According to detailed balance with unit sticking on rev-vdW-DF2, HCN adsorbed on Si-terminated tetragonal MoSi2(112) (remark: this method missed its lab check on binding energies; the surface itself rearranges) has a log10 of the desorption rate constant in s⁻¹ (200 °C) of 0.4, a log10 of the desorption rate constant in s⁻¹ (300 °C) of 3.4 and a log10 of the desorption rate constant in s⁻¹ (400 °C) of 5.4. At the harmonic transition-state theory on r2SCAN+rVV10//rev-vdW-DF2 level, Ir(CH$_2$CHCH$_2$)* → Ir(CH$_2$CHCH)* + H* on Al/Ir-terminated IrAl(110) (remark: the same calculation in rev-vdW-DF2 missed its lab check on barriers) shows a log10 of the forward rate constant in s⁻¹ (200 °C) of 6.2, a log10 of the forward rate constant in s⁻¹ (300 °C) of 7.3, a log10 of the forward rate constant in s⁻¹ (400 °C) of 8.1 and a log10 of the backward rate constant in s⁻¹ (300 °C, per site at unit coverages) of 4.8.